Calculated properties

crystal	symmetry	case	method	remark	result	expt.
HfNb2VC4	I4/mmm	-	HSE06	-	electronic density of states near the Fermi level (within about 0.2 eV) 0.306 states/eV per atom	-
CaCdBi	No. 139	-	LDA (VWN)	-	electronic density of states near the Fermi level (within about 0.2 eV) 0.271 states/eV per atom	-
HfMo2Si2C5	No. 156	-	GGA-PBEsol	-	electronic density of states near the Fermi level (within about 0.2 eV) 0.361 states/eV per atom	-
SrNi2As2	I4/mmm	-	r²SCAN	-	electronic density of states near the Fermi level (within about 0.2 eV) 0.618 states/eV per atom; free-carrier plasma energy averaged over all directions 4.424 eV; bare in-plane plasma frequency ωp,ab 4.927 eV; intraband plasma frequency ωp (E ∥ c) 3.186 eV; mean ρ0 × λ over crystal directions 12.07 10⁻¹⁶ Ω m²; basal-plane ρλ 9.801 10⁻¹⁶ Ω m²	-
ordered PbSi0.25Ge0.75	No. 156	-1.5% isotropic strain within the (10-10) plane	r²SCAN	-	electronic density of states near the Fermi level (within about 0.2 eV) 0.126 states/eV per atom; E_strain 3.865 meV per atom; mean in-plane stress (negative in compression) -1.379 GPa	-
MgSc2Sn	No. 123	-	OFR2	-	electronic density of states near the Fermi level (within about 0.2 eV) 1.030 states/eV per atom; avg. Fermi velocity vF 2.702 10⁵ m/s	-
ZrRh2Ni	No. 123	-	GAM	-	electronic density of states near the Fermi level (within about 0.2 eV) 1.289 states/eV per atom; avg. Fermi velocity vF 2.606 10⁵ m/s	-
La2FeZnO6	No. 148	at 20 GPa	PBEsol+SOC	-	electronic density of states near the Fermi level (within about 0.2 eV) 0.509 states/eV per atom; largest on-site spin moment 1.643 Bohr magnetons; largest single-atom μ_orb (magnitude) 0.053 Bohr magnetons	-
PtRu3	Pm-3m	-	GGA-PBEsol	-	electronic density of states near the Fermi level (within about 0.2 eV) 0.992 states/eV per atom; avg. Fermi velocity vF 6.140 10⁵ m/s	-
WZrGe2	No. 187	in the unit cell of WTiGe2	r²SCAN+SOC	doubtful	electronic density of states near the Fermi level (within about 0.2 eV) 0.470 states/eV per atom	-
HfCuGeSi	P4/nmm	-	HSEsol	-	electronic density of states near the Fermi level (within about 0.2 eV) 0.303 states/eV per atom	-
TiPd2Sn	No. 139	-	HISS	-	electronic density of states near the Fermi level (within about 0.2 eV) 0.337 states/eV per atom; avg. Fermi velocity vF 3.860 10⁵ m/s	-
Ba2VO4	No. 139	+2% isotropic strain within the (100) plane	GGA-PBEsol	-	electronic density of states near the Fermi level (within about 0.2 eV) 0.405 states/eV per atom; spin polarization near EF 83.55 %; largest on-site spin moment 0.618 Bohr magnetons; E_strain 6.918 meV per atom; mean in-plane stress (negative in compression) 3.622 GPa	-
MgMoAu2	No. 123	in the unit cell of MgMoIr2	GGA-PBEsol	-	electronic density of states near the Fermi level (within about 0.2 eV) 0.421 states/eV per atom; avg. Fermi velocity vF 5.768 10⁵ m/s; free-carrier plasma energy averaged over all directions 6.054 eV; bare in-plane plasma frequency ωp,ab 6.958 eV; mean ρ0 × λ over crystal directions 10.53 10⁻¹⁶ Ω m²; basal-plane ρλ 8.200 10⁻¹⁶ Ω m²	-
TaRu5Al4	P4/mmm	-	MS0	-	electronic density of states near the Fermi level (within about 0.2 eV) 0.559 states/eV per atom	-
CaScSe2	R-3m	-	HSE12s+SOC	-	electronic density of states near the Fermi level (within about 0.2 eV) 0.396 states/eV per atom; avg. Fermi velocity vF 5.596 10⁵ m/s	-
L21 MnPd2In	-	at 2.5 GPa	GGA-PBEsol	-	electronic density of states near the Fermi level (within about 0.2 eV) 0.473 states/eV per atom; avg. Fermi velocity vF 6.893 10⁵ m/s; spin polarization near EF -22.50 %; largest on-site spin moment 3.828 Bohr magnetons	MnPd2In (cubic, Fm-3m) at ambient pressure: ordered moment = 4.3 μB (for Mn, 4.2 K)
Hg2SnSiBi4	I-4	-	SCAN	-	electronic density of states near the Fermi level (within about 0.2 eV) 0.159 states/eV per atom	-
LaPdInGa2	I-4m2	on the lattice of LaPdHgGa2	GGA-PBEsol	-	electronic density of states near the Fermi level (within about 0.2 eV) 0.401 states/eV per atom	-
Mg3Ir2PtIn3	No. 189	-	HSE06	-	electronic density of states near the Fermi level (within about 0.2 eV) 0.349 states/eV per atom	-
ordered Sn0.125Ge0.875	No. 121	-	BEEF-vdW	-	electronic density of states near the Fermi level (within about 0.2 eV) 0.045 states/eV per atom	-
TaHf2MoCo2	No. 42	-	r²SCAN+rVV10	-	electronic density of states near the Fermi level (within about 0.2 eV) 0.843 states/eV per atom	-
W4Ru3	No. 160	-	r²SCAN	-	electronic density of states near the Fermi level (within about 0.2 eV) 0.915 states/eV per atom	-
As2O2Te	No. 139	-	LDA	-	electronic density of states near the Fermi level (within about 0.2 eV) 0.124 states/eV per atom	-